First-principles data

Crystal; Symmetry; System; Method; Ionization potential [eV]
Ag₂ZnSiO₄(011) surface; Pc, No. 7; top layer half a layer of Ag, then ZnO, from the bulk band edges; r2SCAN; 6.4
In₆WO₁₂(0001) surface; R3̄, No. 148; top layer 3 O, then 3 O and 3 In, from the bulk band edges; r2SCAN; 7.3
GaAl₃N₄(010) surface; Pm, No. 6; top layer GaAlN₂, then Al₂N₂, from the bulk band edges; r2SCAN; 6.3
Lu₆Ge₄O₁₇(101̄) surface; P2/c, No. 13; top layer O, then Ge and Lu, from the bulk band edges; r2SCAN; 7.0
Pb₂MgTeO₆(110) surface; Fm3̄m, No. 225; top layer 2 O, then Pb₂MgTeO₂, from the bulk band edges; r2SCAN; 6.5
CaCO3; P-1; (001) surface, ending in O over O and CaC, from the bulk band edges; r2SCAN; 6.5
Rb₂VO(P₂O₇); P2₁2₁2₁, No. 19; (011) surface plane, top layer O (out of 3 O), then 2 O (out of 3 O) and RbO, from the bulk band edges; r²SCAN+U; 5.8
Cd₂ZnTe₃(101) surface; Cc, No. 9; top layer Te, then Cd₂ZnTe, from the bulk band edges; r²SCAN+rVV10; 5.5